First-principles data

crystal & case & theory & remark & result \\
\hline
clean Cu(111) surface & pivalic acid adsorbed, supercell area of 0.88 nm² & r²SCAN+rVV10 & - & adsorption-induced change in cell dipole moment, positive with the positive end outward 0.51 e Å; Φ(with adsorbate) − Φ(without adsorbate) -1.03 eV; ZPVE contribution to the adsorption energy -0.01 eV; adsorption entropy from harmonic vibrational frequencies at 250 °C and 1 bar -167 J/(mol K) \\
OH-terminated amorphous Al$_2$O$_3$ (7.2 OH nm⁻²) & thiophene adsorbed, supercell area of 1.11 nm² & r²SCAN+rVV10 & includes a surface proton's move; one patch of a glass that a learned potential made; the slab has a lower form & adsorption-induced change in cell dipole moment, positive with the positive end outward 0.01 e Å; ZPVE contribution to the adsorption energy 0.04 eV; adsorption entropy from harmonic vibrational frequencies at 250 °C and 1 bar -149 J/(mol K) \\
amorphous SiO$_2$ dried to 1.4 free OH per nm², with strained Si atoms exposed & SiHCl3 adsorbed, supercell area of 1.45 nm² & r²SCAN+rVV10 & one patch of a glass that a learned potential made; the slab has a lower form & adsorption-induced change in cell dipole moment, positive with the positive end outward 0.08 e Å; ZPVE contribution to the adsorption energy 0.01 eV; adsorption entropy from harmonic vibrational frequencies at 250 °C and 1 bar -152 J/(mol K) \\
Si(100)-(2×1), with one OH and one H on each dimer, and every OH on the same side of the row & aniline adsorbed, 1.18 nm² cell & r²SCAN+rVV10 & - & adsorption-induced change in cell dipole moment, positive with the positive end outward 0.16 e Å; ZPVE contribution to the adsorption energy 0.07 eV; adsorption entropy from harmonic vibrational frequencies at 250 °C and 1 bar -185 J/(mol K) \\
bare cubic TaN(100), distorted & H2 adsorbed, supercell area of 1.54 nm² & r²SCAN+rVV10 & a structure isn't fully relaxed; the ideal slab's distortion is peculiar to this cell & adsorption-induced change in cell dipole moment, positive with the positive end outward 0.14 e Å; Φ(with adsorbate) − Φ(without adsorbate) -0.12 eV; ZPVE contribution to the adsorption energy 0.12 eV; adsorption entropy from harmonic vibrational frequencies at 250 °C and 1 bar -103 J/(mol K) \\
OH-terminated amorphous TiO$_2$ (4.1 OH nm⁻²) & 3-hexyne adsorbed, supercell area of 1.46 nm² & r²SCAN+rVV10 & one patch of a glass that a learned potential made & adsorption-induced change in cell dipole moment, positive with the positive end outward 0.10 e Å; ZPVE contribution to the adsorption energy 0.04 eV; adsorption entropy from harmonic vibrational frequencies at 250 °C and 1 bar -168 J/(mol K) \\
OH-terminated amorphous Ta$_2$O$_5$ (4.7 OH nm⁻²) & trimethoxy(propyl)silane adsorbed, supercell area of 1.27 nm² & r²SCAN+rVV10 & one patch of a glass that a learned potential made; the slab has a lower form & adsorption-induced change in cell dipole moment, positive with the positive end outward 0.02 e Å; ZPVE contribution to the adsorption energy 0.10 eV; adsorption entropy from harmonic vibrational frequencies at 250 °C and 1 bar -259 J/(mol K) \\
TiN(100) (clean surface) & tetrakis(ethylmethylamido)hafnium adsorbed, supercell area of 1.16 nm² & r²SCAN+rVV10 & crowded by its periodic images & adsorption-induced change in cell dipole moment, positive with the positive end outward 0.27 e Å; Φ(with adsorbate) − Φ(without adsorbate) -0.46 eV; ZPVE contribution to the adsorption energy 0.13 eV; adsorption entropy from harmonic vibrational frequencies at 250 °C and 1 bar -323 J/(mol K) \\
clean Co(0001) surface & acetic acid adsorbed, supercell area of 0.84 nm² & r²SCAN+rVV10 & - & adsorption-induced change in cell dipole moment, positive with the positive end outward 0.56 e Å; Φ(with adsorbate) − Φ(without adsorbate) -1.19 eV; ZPVE contribution to the adsorption energy 0.00 eV; adsorption entropy from harmonic vibrational frequencies at 250 °C and 1 bar -158 J/(mol K) \\
NH$_2$/NH$_3$-terminated AlN(0001), with NH$_2$ on 3/4 and NH$_3$ on 1/4 of the topmost Al atoms & (cyclopentadienyl)trimethoxohafnium adsorbed, supercell area of 1.00 nm² & r²SCAN+rVV10 & the polar slab has an unscreened field & adsorption-induced change in cell dipole moment, positive with the positive end outward 0.23 e Å; ZPVE contribution to the adsorption energy 0.05 eV; adsorption entropy from harmonic vibrational frequencies at 250 °C and 1 bar -240 J/(mol K) \\
Si$_{0.5}$Ge$_{0.5}$(100)-p(2×2) (bare surface, buckled dimers) & AsH3 adsorbed, supercell area of 1.22 nm² & r²SCAN+rVV10 & one random arrangement of the alloy & adsorption-induced change in cell dipole moment, positive with the positive end outward 0.46 e Å; ZPVE contribution to the adsorption energy 0.07 eV; adsorption entropy from harmonic vibrational frequencies at 250 °C and 1 bar -141 J/(mol K) \\
OH-covered wurtzite CoO(0001) (5.7 bridging OH/nm²) as a model for the native oxide on Co & (cyclopentadienyl)trimethoxohafnium adsorbed, supercell area of 1.40 nm² & r²SCAN+rVV10 & includes a rearrangement of the surface & adsorption-induced change in cell dipole moment, positive with the positive end outward 0.11 e Å; ZPVE contribution to the adsorption energy 0.12 eV; adsorption entropy from harmonic vibrational frequencies at 250 °C and 1 bar -301 J/(mol K) \\
clean Mo(110) surface & butanal adsorbed, supercell area of 1.12 nm² & r²SCAN+rVV10 & - & adsorption-induced change in cell dipole moment, positive with the positive end outward 0.37 e Å; Φ(with adsorbate) − Φ(without adsorbate) -0.62 eV; ZPVE contribution to the adsorption energy -0.03 eV; adsorption entropy from harmonic vibrational frequencies at 250 °C and 1 bar -200 J/(mol K) \\
β-Si$_3$N$_4$(0001) with 6.0 Si-H/nm² and 6.0 NH/nm² & (dimethylamino)trimethylsilane adsorbed, supercell area of 1.50 nm² & r²SCAN+rVV10 & - & adsorption-induced change in cell dipole moment, positive with the positive end outward 0.12 e Å; ZPVE contribution to the adsorption energy 0.03 eV; adsorption entropy from harmonic vibrational frequencies at 250 °C and 1 bar -182 J/(mol K) \\
clean C54-TiSi$_2$(001) surface & Mo(C6H6)2 adsorbed, supercell area of 1.57 nm² & r²SCAN+rVV10 & a lower, reacted state exists; the slab has a lower form & adsorption-induced change in cell dipole moment, positive with the positive end outward 0.64 e Å; Φ(with adsorbate) − Φ(without adsorbate) -0.75 eV; ZPVE contribution to the adsorption energy 0.00 eV; adsorption entropy from harmonic vibrational frequencies at 250 °C and 1 bar -156 J/(mol K) \\
hydroxylated monoclinic ZrO$_2$($\bar{1}$11) with 4.5 bridging OH nm⁻² & MoCl5 adsorbed, supercell area of 1.33 nm² & r²SCAN+rVV10 & includes a rearrangement of the surface & adsorption-induced change in cell dipole moment, positive with the positive end outward -0.90 e Å; ZPVE contribution to the adsorption energy 0.04 eV; adsorption entropy from harmonic vibrational frequencies at 250 °C and 1 bar -190 J/(mol K) \\
bare Ge(100) in the p(2×2) buckled-dimer reconstruction & methylsilane adsorbed, supercell area of 1.28 nm² & r²SCAN+rVV10 & - & adsorption-induced change in cell dipole moment, positive with the positive end outward 0.30 e Å; ZPVE contribution to the adsorption energy 0.01 eV; adsorption entropy from harmonic vibrational frequencies at 250 °C and 1 bar -137 J/(mol K) \\
OH-terminated amorphous HfO$_2$ (6.7 OH nm⁻²) & chlorotrimethylsilane adsorbed, supercell area of 1.19 nm² & r²SCAN+rVV10 & one patch of a glass that a learned potential made & adsorption-induced change in cell dipole moment, positive with the positive end outward 0.24 e Å; ZPVE contribution to the adsorption energy 0.02 eV; adsorption entropy from harmonic vibrational frequencies at 250 °C and 1 bar -157 J/(mol K) \\
clean Pt(111) surface & tricarbonyl(2,3-dimethylbutadiene)ruthenium adsorbed, supercell area of 1.07 nm² & r²SCAN+rVV10 & its electronic state is in doubt; the adsorbed molecule has a nearly broken bond & adsorption-induced change in cell dipole moment, positive with the positive end outward 0.82 e Å; Φ(with adsorbate) − Φ(without adsorbate) -1.38 eV; ZPVE contribution to the adsorption energy 0.00 eV; adsorption entropy from harmonic vibrational frequencies at 250 °C and 1 bar -231 J/(mol K) \\
a-Si$_2$N$_2$O (NH$_2$: 1.7 nm⁻², OH: 3.4 nm⁻², NH: 3.4 nm⁻²) & bis(ethylcyclopentadienyl)ruthenium adsorbed, supercell area of 1.18 nm² & r²SCAN+rVV10 & one patch of a glass that a learned potential made; the slab has a lower form & adsorption-induced change in cell dipole moment, positive with the positive end outward 0.26 e Å; ZPVE contribution to the adsorption energy 0.03 eV; adsorption entropy from harmonic vibrational frequencies at 250 °C and 1 bar -182 J/(mol K) \\
clean W(110) surface & (dimethylamino)trimethylsilane adsorbed, supercell area of 1.13 nm² & r²SCAN+rVV10 & - & adsorption-induced change in cell dipole moment, positive with the positive end outward 0.93 e Å; Φ(with adsorbate) − Φ(without adsorbate) -1.49 eV; ZPVE contribution to the adsorption energy 0.00 eV; adsorption entropy from harmonic vibrational frequencies at 250 °C and 1 bar -209 J/(mol K) \\
Cu$_2$O(100) model of the Cu native oxide, with 5.6 bridging OH sites per nm² & trichloro(cyclopentadienyl)hafnium adsorbed, supercell area of 1.43 nm² & r²SCAN+rVV10 & includes a rearrangement of the surface & adsorption-induced change in cell dipole moment, positive with the positive end outward 0.19 e Å; ZPVE contribution to the adsorption energy 0.03 eV; adsorption entropy from harmonic vibrational frequencies at 250 °C and 1 bar -202 J/(mol K) \\
amorphous MoO$_3$, OH coverage 4.1 nm⁻² (native MoOx model) & bis(dimethylamino)dimethylsilane adsorbed, supercell area of 1.46 nm² & r²SCAN+rVV10 & an electron probably moves on adsorption; one patch of a glass that a learned potential made; the adsorbed molecule is an ion & adsorption-induced change in cell dipole moment, positive with the positive end outward 0.93 e Å; ZPVE contribution to the adsorption energy 0.02 eV; adsorption entropy from harmonic vibrational frequencies at 250 °C and 1 bar -187 J/(mol K) \\
amorphous WO3 with 4.1 OH per nm² (a model of tungsten's native oxide) & MoO2Cl2 adsorbed, 1.46 nm² cell & r²SCAN+rVV10 & one patch of a glass that a learned potential made & adsorption-induced change in cell dipole moment, positive with the positive end outward -0.28 e Å; ZPVE contribution to the adsorption energy 0.02 eV; adsorption entropy from harmonic vibrational frequencies at 250 °C and 1 bar -171 J/(mol K) \\